Crystal & Case & Functional & Remark & Stable defect charge at E$_F$ − E$_V$ = 0, with E$_V$ that of a-InGaZn$_4$O$_7$ [e] & Stable charge state with the Fermi level at the conduction band minimum of a-InGaZn$_4$O$_7$ [e] \\
\hline
O vacancy next to 2 substitutional N on 2 neighboring O sites, near the interface of amorphous Al$_2$O$_3$ on amorphous InGaZn$_4$O$_7$ & at a depth of 0.1 Å in amorphous Al$_2$O$_3$ from interface 1 & r²SCAN & one site in one model; shallow levels aren't counted; the defect moves or rebonds away from this site; includes a wider rearrangement of the stack & 4 & 0.00 \\
complex of one oxygen vacancy and 2 hydrogen atoms near the a-HfO$_2$/a-InGaZn$_4$O$_7$ interface & at a depth of 0.9 Å in amorphous InGaZn$_4$O$_7$ from interface 2 & HSE & one site in one model; shallow levels aren't counted; the passivant doesn't stay bonded at the defect; a nearby site is lower; a lower state of another sort isn't counted; includes a wider rearrangement of the stack & 4 & 2 \\